## ScZn₂Al (space group No. 123)
r2SCAN meta-GGA results
nearest neighbours (Sc–Zn): 2.85 Å
nearest neighbours (Zn–Al): 2.85 Å